Computed values

orthorhombic Zr2Fe2Li4O9 in Cmmm, compare: mixture by PBEsol against the same mixture relaxed again => energy in PBEsol above the mixture of its competing phases 28 meV per atom
Cs2AgCoBr6 in Fm-3m by r2SCAN+rVV10 => net magnetic moment 0.00 μB/atom
SrPd2Si2 in I4/mmm by DFT (r2SCAN) => net magnetic moment 0.00 μB/atom
CsZnInF6 in Imma by DFT (PBE) => formation energy -2.55 eV/atom
rhombohedral V2CrGaO6 in R3 by r2SCAN+U => largest atomic moment 2.42 μB, magnetisation 0.00 T, lead of parallel spins over the best other order -7.1 meV per magnetic atom
tetragonal Rh2NiMgB in P4/mmm by DFT (r2SCAN) => formation energy -0.40 eV/atom
monoclinic OsSnS in P21/c by r2SCAN+rVV10 => bulk modulus 138 GPa
monoclinic TiFe2NaO6 in C2 by DFT (r2SCAN) (remark: the magnetic order is undecided) => net magnetic moment 0.70 μB/atom
cubic LaNa3O3 in Pm-3m, start: r²SCAN by GW (G₀W₀@r2SCAN) => calculated band gap 2.74 eV
tetragonal In2Se2S in I41md by HSEsol => net magnetic moment 0.00 μB/atom
monoclinic VAg3LiO4 in C2/m by hybrid DFT (HSE06) => calculated band gap 1.94 eV
monoclinic VCoK2O5 in P21 by r2SCAN+U => volume 18.0 Å³/atom
K4NaTe3 in I4/m by r2SCAN+rVV10 => formation energy -1.19 eV/atom
KOH·2H2O in I4mm by r2SCAN+rVV10 => calculated band gap 5.58 eV
cubic HfFeTe in F-43m by DFT (PBE) => formation energy -0.44 eV/atom
SrNi2 in Fd-3m by DFT (r2SCAN) => density 6.85 g/cm³, energy above competing phases 136 meV/atom, cohesive energy 3.60 eV/atom, states at Fermi level 0.83 per eV per atom
LiVCl3 in P6322 by r2SCAN+U+rVV10 => formation energy -1.77 eV/atom
Zr2Ni3Si in P63/mmc by DFT (r2SCAN) => volume 14.0 Å³/atom
orthorhombic Au2BaSiS4 in I222 by r2SCAN+rVV10 => volume 24.0 Å³/atom
Ba2NiCoO5 in I41md by DFT (r2SCAN) => calculated least direct gap 0.42 eV
tetragonal potassium tetrafluorozincate (K2ZnF4) in I4/mmm by hybrid DFT (HSE06) => calculated band gap 6.73 eV
monoclinic Se18Br2 in C2 by r2SCAN+rVV10 => calculated band gap 1.17 eV
monoclinic HfThTe5 in P21/m, start: r²SCAN by GW (G₀W₀@r2SCAN) => calculated band gap 1.15 eV
hexagonal Ni3Ta2P in P63/mmc by DFT (r2SCAN) => largest atomic moment 0.56 μB, magnetisation 0.41 T, size of the spin polarisation at Fermi level 17 %, lead of parallel spins over the best other order 25 meV per magnetic atom
Ti3ReCu in I4mm by DFT (r2SCAN) => volume 15.2 Å³/atom
monoclinic Th2FeS5 in C2/c, share: 10 by HSE06 with 10% exact exchange => band gap by HSE06 with 10% exact exchange 1.33 eV
cubic Ni3Li4H12 in Im-3m by DFT (r2SCAN) => formation energy -0.26 eV/atom
rhombohedral AgFeC2O6 in R-3 by r2SCANh => net magnetic moment 0.00 μB/atom
monoclinic HfBaK2O4 in P2/c by DD-r2SCANH with spin-orbit coupling => excess of the least direct gap over the band gap by DD-r2SCANH 0.00 eV
tetragonal IrRb3O4 in I4/mmm by DFT (PBE) => largest atomic moment 0.65 μB, magnetisation 0.00 T, lead of parallel spins over the best other order -1.9 meV per magnetic atom
rhombohedral AcCs2Te2 in R-3m by r2SCAN+rVV10 => density 4.40 g/cm³, energy above competing phases 49 meV/atom, cohesive energy 3.49 eV/atom, states at Fermi level 0.52 per eV per atom
tetragonal NiKP in P4/nmm by r2SCAN+rVV10 => volume 25.3 Å³/atom